- orthorhombic InGaNSb (space group Pmm2): DFT-PBEsol formation enthalpy 0.1 eV atom⁻¹